compound & system & theory & remark & weight of Mg-centered 3s orbitals in the relaxed anion's excess-electron orbital [%] & excess-electron orbital weight outside the occupied free-atom shells (relaxed anion) [%] & root-mean-square orbital radius r_rms of the excess electron (relaxed anion) [Å] \\
\hline
gaseous Mg(OH)(dmap) & name: (1-dimethylamino-2-propoxo)(hydroxo)magnesium & ωB97M-V//ωB97X-D3(BJ) & the ion is at best metastable & 44 & 45 & 3.2 \\